Crystal & Space group & Functional & Remark & Result \\
\hline
rhombohedral HfNbMoS6 & R3, No. 146 & r2SCAN+rVV10 & not the ground state & density of states within about 0.2 eV of the Fermi energy 0.244 states/eV per atom; spin polarization ratio near the Fermi energy 25.51 %; maximum local spin moment 1.738 μ_B \\
trigonal GePtS2Te2 & P-3m1, No. 164 & BEEF-vdW & - & density of states within about 0.2 eV of the Fermi energy 0.648 states/eV per atom \\